Task: estimate the DFT-r2SCAN result for orthorhombic YRh2Al5 (space group Immm, No. 71).
Answer: yttrium electric field gradient (V_zz) 10.2 ×10²¹ V/m², EFG asymmetry parameter η at the Y site 0.15, rhodium electric field gradient (V_zz) -3.80 ×10²¹ V/m² and EFG asymmetry parameter η at the Rh site 0.04